First-principles data

beta-Ga2O3 (C2/m), S on O's site, charge +3, spin 1/2, on the O site with 3 Ga at a mean 1.91 Å, about C1 symmetry; PBEsol on HSE06 geometries (remark: this charge is never the stable one); net spin on all the Ga atoms: 0.02 electrons; net spin on all the O atoms: 0.47 electrons; net spin on all the S atoms: 0.50 electrons
zinc-blende gallium(III) phosphide (F-43m), P-on-Ga antisite defect (P_Ga), -1 charge state, S = 1/2, near-C3v symmetry; r2SCAN on HSE06 geometries; net spin on all the Ga atoms: 0.13 electrons; net spin on all the P atoms: 0.87 electrons
wurtzite gallium(III) nitride, Ga-site Pt (Pt_Ga), +2 charge state, S = 1/2, symmetry close to Cs; HSE06 hybrid DFT; net spin on all the Ga atoms: 0.03 electrons; net spin on all the N atoms: 0.56 electrons; net spin on all the Pt atoms: 0.41 electrons